Relaxed structures from a DFT study of the gas-phase ligand exchange YCl3 + Al(C2H5)3 → Y(C2H5)Cl2 + Al(C2H5)2Cl

They can include metastable forms and fragments. Learned potentials proposed many of the starting structures.

A free molecule (2 C, 2 Cl, 5 H and 1 Y atoms, singlet), relaxed in ωB97X-D3(BJ):
10
pbc="F F F"
Y -0.739 1.028 0.859
C -0.557 -0.91 -0.331
H -0.54 -1.883 0.185
H -1.066 -1.025 -1.301
C 0.878 -0.381 -0.533
H 1.558 -1.017 -1.12
H 0.893 0.601 -1.066
H 1.415 -0.237 0.436
Cl -0.288 0.846 3.272
Cl -1.555 2.978 -0.401

An intermediate (1 Al, 6 C, 3 Cl, 15 H and 1 Y atoms, singlet), relaxed in ωB97X-D3(BJ):
26
pbc="F F F"
Y -2.098 -0.636 0.784
Cl -2.869 0.334 2.882
Cl -0.018 -2.043 1.375
Cl -4.075 -1.529 -0.372
Al 0.88 -0.399 -0.027
C -0.479 1.159 0.251
H -0.724 1.425 1.3
H 0.394 1.809 0.058
C -1.59 1.66 -0.698
H -1.861 2.707 -0.496
H -2.576 1.134 -0.664
H -1.276 1.576 -1.748
C 0.556 -1.155 -1.809
H 1.23 -2.01 -1.993
H 0.802 -0.411 -2.589
C -0.902 -1.604 -1.969
H -1.616 -0.764 -1.876
H -1.134 -2.045 -2.952
H -1.184 -2.38 -1.234
C 2.579 0.098 0.792
H 3.245 -0.784 0.791
H 3.088 0.843 0.151
C 2.439 0.644 2.223
H 3.411 0.903 2.675
H 1.82 1.557 2.255
H 1.957 -0.09 2.889
